Computed values

Compound & Symmetry & Case & Method & Lowest optical phonon at the zone centre (negative if imaginary) [cm⁻¹] \\
\hline
nickeline (nickel arsenide) & P6$_3$/mmc, hexagonal & - & PBE & 109.2 \\
LiNa$_2$CuSe$_2$ & P-6m2, hexagonal & biaxial ε$_∥$ = -0.5%, (0001) plane & PBEsol & 61.03 \\